First-principles data

crystal	system	functional	remark	result
aqueous-phase oxidative attack of H2O2 on the Ge–Ge bond of a Ge(OH)2F-GeH3 cluster representing germanium	3 further explicit waters, etchant at 1 mol/L, multistep oxidation	PBE0-D3(BJ)/SMD//B3LYP-D4	this method missed its lab check	Gibbs energy of the reactant complex relative to the separated reactants (25 °C) 19.9 kJ/mol; Gibbs energy of the intermediate relative to the separated reactants (adduct, 25 °C) 45.5 kJ/mol; Gibbs energy of the second transition state relative to the separated reactants (Ge-O forms, Ge-Ge breaks, O-O breaks and H transfer, 25 °C) 99.0 kJ/mol; Gibbs energy of the product complex relative to the separated reactants (25 °C) -329.9 kJ/mol
the aqueous cleavage of the Si-Si bond of SiH(OH)2-SiH3 (a cluster model of silicon) by water (helped by NH3)	3 further explicit waters, etchant at 1 mol/L, associative path	ωB97M-V/C-PCM//B3LYP-D4	this method missed its lab check	Gibbs energy of the reactant complex relative to the separated reactants (25 °C) 16.4 kJ/mol; Gibbs energy of the first intermediate relative to the separated reactants (adduct, 25 °C) 52.6 kJ/mol; Gibbs energy of the second intermediate relative to the separated reactants (adduct, 25 °C) 44.8 kJ/mol; Gibbs energy of the third transition state relative to the separated reactants (Si-Si breaks, 25 °C) 47.2 kJ/mol; Gibbs energy of the third intermediate relative to the separated reactants (with the bond broken and a new group on the center, 25 °C) 16.0 kJ/mol; Gibbs energy of the fourth transition state relative to the separated reactants (H transfer, 25 °C) 22.0 kJ/mol
Al-N hydrolysis step in acidic wet etching of AlN (modeled by the AlCl2(H2O)-NHAl(OH)2(H2O) cluster) with aqueous H3O⁺	3 further explicit waters, etchant at 1 mol/L, hydrolysis	LC-ωPBE-D3(BJ)/SMD//B3LYP-D4	this method missed its lab check; includes the metal's uptake of water; the metal may hold too few waters; forms with a further bridge, which can be much lower, were left out	Gibbs energy of the reactant complex relative to the separated reactants (25 °C) -15.8 kJ/mol; Gibbs energy of the transition state relative to the separated reactants (Al-N breaks, 25 °C) 33.0 kJ/mol; Gibbs energy of the product complex relative to the separated reactants (25 °C) -79.5 kJ/mol
the aqueous cleavage of the Si-N bond of Si(NH2)2(OH)-NHSiH3 (a cluster model of silicon nitride) by acid hydrolysis with H3O⁺	6 further explicit waters, etchant at 1 mol/L, associative path	ωB97M-V/SMD//B3LYP-D4	this method missed its lab check	Gibbs energy of the reactant complex relative to the separated reactants (25 °C) -19.4 kJ/mol; Gibbs energy of the first transition state relative to the separated reactants (Si-O forms, 25 °C) 0.5 kJ/mol; Gibbs energy of the first intermediate relative to the separated reactants (adduct, 25 °C) -21.9 kJ/mol; Gibbs energy of the second transition state relative to the separated reactants (2 H transfers, 25 °C) -10.1 kJ/mol; Gibbs energy of the second intermediate relative to the separated reactants (adduct, 25 °C) -14.5 kJ/mol; Gibbs energy of the third intermediate relative to the separated reactants (adduct, 25 °C) -73.0 kJ/mol
hydrolysis of Si(OSiH3)(OH)F–OSiH3 (a cluster mimicking SiO2) at the Si–O bond promoted by NH3(aq)	3 further explicit waters, etchant at 1 mol/L, associative path	ωB97M-V/SMD//B3LYP-D4	this method missed its lab check	Gibbs energy of the reactant complex relative to the separated reactants (25 °C) 5.2 kJ/mol; Gibbs energy of the first transition state relative to the separated reactants (Si-O forms and H transfer, 25 °C) 42.9 kJ/mol; Gibbs energy of the intermediate relative to the separated reactants (adduct, 25 °C) 6.5 kJ/mol; Gibbs energy of the second transition state relative to the separated reactants (Si-O breaks, 25 °C) 48.1 kJ/mol; Gibbs energy of the product complex relative to the separated reactants (25 °C) 15.1 kJ/mol
aqueous cleavage of the Si-Si bond of Si(OH)-Si at a corner of a ten-atom cage cut from silicon and capped with H, as on a (111) face (a cluster model of silicon) by acid hydrolysis with H3O⁺	3 further explicit waters, etchant at 1 mol/L, direct path with no adduct	r2SCAN-D4/SMD//B3LYP-D4	this method missed its lab check; probably too high, as the hydronium must stay beside the bond	Gibbs energy of the reactant complex relative to the separated reactants (25 °C) 25.8 kJ/mol; Gibbs energy of the transition state relative to the separated reactants (Si-O forms, Si-Si breaks and 3 H transfers, 25 °C) 152.0 kJ/mol; Gibbs energy of the product complex relative to the separated reactants (25 °C) -23.8 kJ/mol
the aqueous cleavage of the In-O bond of InF2(H2O)-OIn(OH)2(H2O) (a cluster model of In2O3) by HF2⁻	3 further explicit waters, etchant at 1 mol/L, a path on which the metal first binds the new group	r2SCAN-D4/SMD//B3LYP-D4	this method missed its lab check; includes the metal's uptake of water; the metal may hold too few waters; forms with a further bridge, which can be much lower, were left out	Gibbs energy of the reactant complex relative to the separated reactants (25 °C) -99.1 kJ/mol; Gibbs energy of the second transition state relative to the separated reactants (In-F forms, 25 °C) -77.3 kJ/mol; Gibbs energy of the third intermediate relative to the separated reactants (with the bond whole and a new group other than water on the metal, 25 °C) -78.4 kJ/mol
aqueous B–O bond breaking by the OH⁻ ion in borosilicate glass modeled as the cluster [BF3-OSiH3]⁻	3 further explicit waters, etchant at 1 mol/L, direct path with no adduct	r2SCAN-D4/SMD//B3LYP-D4	this method missed its lab check; continuum solvation is poor at so high a charge	Gibbs energy of the reactant complex relative to the separated reactants (25 °C) 29.3 kJ/mol; Gibbs energy of the transition state relative to the separated reactants (B-O forms, B-O breaks and H transfer, 25 °C) 179.6 kJ/mol; Gibbs energy of the product complex relative to the separated reactants (25 °C) -0.8 kJ/mol